DFT results

Within mBJ, Pb2ZrSnO6 in I4mm is found to have a conduction-band effective mass of 0.37 m_e.